Computed values

[HSE] La3AlS6 (R3): shear modulus (Hill average) = 22.70 GPa, Young's modulus (Hill average) = 60.76 GPa, energy of mixing from La2S3 and Al2S3 in the R-3c structure = 79.39 meV/atom, Poisson's ratio (Hill average) = 0.338, longitudinal speed of sound in a polycrystal = 4.727 km/s, transverse speed of sound in a polycrystal = 2.338 km/s